DFT results

| Compound | Space group | System | Functional | Remark | Result | experiment |
|---|---|---|---|---|---|---|
| MnNa2SnTe4 | P-4 | - | TASK | doubtful | harmonic average of the effective mass of holes over crystal directions 6.971 m₀ | - |
| RaSSrTe | R3m | - | HSE | - | elastic Debye temperature θD 199.0 K | - |
| C8H18As2O4 | C2/m | - | r2SCAN+D3(BJ) | - | average volume per atom 10.4 Å³ per atom | - |
| SSe5VZr2 | Cm | - | PBEsol+DMFT | - | largest lasting magnetic moment of any d shell in the paramagnetic regime 1.113 Bohr magnetons; maximum equal-time d-shell moment 2.013 Bohr magnetons; quasi-particle mass in units of the bare band mass 1.802 | - |
| Au2In2Sb | P-3m1 | - | r²SCAN | - | average volume per atom 24.1 Å³ per atom | - |
| Al5As2NSb2 | Cm | external pressure of 1 GPa | r²SCAN | - | average volume per atom 22.7 Å³ per atom | - |
| CV2Zr | Cmcm | - | MACE-MPA-0 (machine-learned potential) | - | average volume per atom 12.9 Å³ per atom | - |
| Sb3SeS | Cmcm | - | rev-vdW-DF2 | - | formation energy per atom 0.04 eV per atom | - |
| Rh4NiCu5 | P3m1 | +0.5% biaxial strain in the (0001) plane | HISS | - | theoretical band gap Eg 0.00 eV | - |
| Ni3Te4 | R-3m | on the lattice of Ni3Se4 | r2SCAN+rVV10 | - | density of electronic states g(E) within roughly 0.2 eV on either side of the Fermi level 0.424 states/eV per atom | - |
| ClF3Ti | Pm-3m | - | GGA-PBEsol | doubtful: the run may have ended in a false, metastable or unconverged electronic or spin state | density of electronic states g(E) within roughly 0.2 eV on either side of the Fermi level 0.966 states/eV per atom | - |
| BiGe2ScTe5 | P3m1 | - | B1WC | - | theoretical band gap Eg 1.22 eV | - |
| AgBr6K2Mn | C2/m | ↑↓↑↓ spin stacking of (001) planes | HSE | - | magnetic moment per atom 0.00 Bohr magnetons per atom | - |
| Co3Ti | Pm-3m | lattice fixed to that of ZrCo3 | r²SCAN | doubtful | K0 96 GPa | - |
| Mg3S2Se | P-4m2 | - | HSE | - | theoretical minimum direct energy gap 3.937 eV | - |
| C4O2Se4 | P21/c | - | HSE06+D3 | - | crystallographic density Dx 3.220 g/cm³; avg. NN distance rNN 1.500 Å; lattice parameter a 4.192 Å; cell parameter along the b axis 12.20 Å; lattice parameter c 8.027 Å; conventional unit cell angle β 95.96 ° | - |
| Ba2Ge3H3In3Sr | R3 | - | r²SCAN | - | median ħω of optical transitions 2.690 eV | - |
| O2SrZn | R-3m | -2% (10-10) biaxial strain | HSE | - | lattice parameter a 3.865 Å; lattice parameter c 17.66 Å; crystallographic density Dx 4.122 g/cm³; avg. NN distance rNN 1.933 Å; minimum first-shell distance around O 1.743 Å; longest O–X distance (X = first-shell neighbor) 1.743 Å | - |
| CSe2 | Pa-3 | - | LDA | doubtful: it includes the strain energy of another functional's geometry | formation energy per atom 1.57 eV per atom | - |
| La2NiO6V | R-3 | -0.5% (0001) biaxial strain | HSE | not the ground state | theoretical band gap Eg 2.73 eV | - |
| FO4PW | C2/c | +2% (001) biaxial strain | r²SCAN | - | theoretical band gap Eg 0.00 eV | - |
| NbO8ScTaY | P2 | - | r²SCAN | - | minimum first-shell distance around Y 2.198 Å; longest Y–X distance (X = first-shell neighbor) 2.356 Å | - |
| B4N2PBi | Cm | - | PET-OMat-S (machine-learned potential) | - | VRH shear modulus G 33.18 GPa; Young's modulus (Voigt–Reuss–Hill average) 84.26 GPa; νH 0.270; longitudinal wave speed cL in a polycrystal 4.722 km/s; transverse sound velocity vt of the polycrystalline aggregate 2.651 km/s; elastic Debye temperature θD 367.2 K | - |
| Ni2Pt3 | P-1 | treated as non-magnetic | vdW-DF2 | doubtful: it includes the strain energy of another functional's geometry | energy with respect to the ferromagnetically initialized state 109.4 meV per Ni atom | - |
| AgBi2HgSr2 | P3m1 | - | LDA | - | density of electronic states g(E) within roughly 0.4 eV on either side of the Fermi level 0.266 states/eV per atom | - |
| L12 Mn3Ge | Pm-3m | +0.8% biaxial strain in the (111) plane | r²SCAN | - | theoretical band gap Eg 0.00 eV | unstrained Mn3Ge (phase not stated): band gap 0 eV (a metal, no gap) |
| RuPt3Al4 | P4/mmm | - | HSE12s | - | frequency of the lowest Γ-point optical mode (negative values denote imaginary frequencies) -35.53 cm-1 | - |
| zinc-blende SiGe | F-43m | +2% uniaxial strain along [001], other dimensions held | GGA-PBEsol | - | harmonic average of the effective mass of holes over crystal directions 0.140 m₀; E_strained − E_unstrained 3.481 meV per atom; σ (uniaxial, tension positive) 2.708 GPa | - |
| As4BGa4Sb | R3m | - | GGA-PBEsol | - | formation energy per atom -0.05 eV per atom | - |
| SnTi3 | Pm-3m | +0.8% (001) biaxial strain | HSE | - | average volume per atom 17.9 Å³ per atom | - |
| FeI4Li | P2/m | ↑↓↑↓ spin stacking of (010) planes | vdW-DF-cx | doubtful: it includes the strain energy of another functional's geometry | energy relative to the ferromagnetically initialized state -73.44 meV per Fe atom | - |
| HfAuCu4 | F-43m | - | LDA | - | density of electronic states g(E) within roughly 0.2 eV on either side of the Fermi level 0.523 states/eV per atom | - |